Calculated properties

| Compound | Space group | Functional | Volume [Å³/atom] |
|---|---|---|---|
| orthorhombic Zn2NI | Pnma | r2SCAN+rVV10 | 19.5 |